First-principles data

At the r2SCAN shifted to the HSE06 gap level, Sr2CuO2F2 [No. 139] shows a n_o(589 nm) of 2.12 and an index of refraction along c at a wavelength of 589 nm of 1.68. According to r2SCAN+U shifted to the HSE06 gap, PuMoF6 [No. 12] has a refractive index for 589 nm light polarised at an angle of 25° to the a-axis of 1.61, a refractive index for 589 nm light polarised parallel to the b-axis of 1.63 and a n (λ = 589 nm, E at 44° to c) of 1.67. At the r2SCAN+rVV10 shifted to the HSE06 gap level, C2H10N2O12S4Zn3 [No. 15] shows an index of refraction at 589 nm approximately perpendicular to the bc-plane of 1.68, a n (λ = 589 nm, E at 10° to c) of 1.71 and a refractive index for 589 nm light polarised parallel to the b-axis of 1.71. According to r2SCAN shifted to the HSE06 gap, KC4O2F2 [P2/c] has a n (λ = 589 nm, E at 18° to c) of 1.53, a refractive index for 589 nm light polarised at an angle of 40° to the a-axis of 1.66 and a refractive index for 589 nm light polarised parallel to the b-axis of 1.70. According to r2SCAN shifted to the HSE06 gap, BaTa6O16 [Amm2] has a RI at 589 nm (along a) of 2.35, a refractive index for 589 nm light polarised parallel to the b-axis of 2.10 and an index of refraction along c at a wavelength of 589 nm of 2.17. According to r2SCAN shifted to the HSE06 gap, Ca4P6O19 [No. 2] has a principal refractive index at 589 nm (55° from b) of 1.61, a principal refractive index at 589 nm (48° from b) of 1.61 and a refractive index for 589 nm light polarised at an angle of 37° to the a-axis of 1.62. At the r2SCAN shifted to the HSE06 gap level, Ra3IrO6 [C2/m] shows a refractive index for 589 nm light polarised parallel to the b-axis of 2.53, a n (λ = 589 nm, E at 4° to c) of 2.55 and an index of refraction at 589 nm approximately perpendicular to the bc-plane of 2.73. At the r2SCAN shifted to the HSE06 gap level, Li3HF2 [P3m1] shows a n_o(589 nm) of 1.47 and an index of refraction along c at a wavelength of 589 nm of 1.44.